Computed values

Task: estimate the DD-PBE0 on HSE06 geometries result for Fe on Ga's site next to Li on Ga's site in wurtzite GaN in P63mc (charge -2, spin 5/2, about Cs symmetry, nucleus: Ga with 4 N at 1.88 to 1.98 Å, 3.15 Å from the atom with the most spin, mean of 2 alike).
Answer: quadrupole coupling eQVzz/h of ⁶⁹Ga -23.8 MHz and net spin on the atom (in its Voronoi cell) 0.007 electrons